Calculated properties

Calculations on MgCd₃Te₄ [No. 215] with PBEsol+D3(BJ) yield an average electron effective mass of 0.10 mₑ.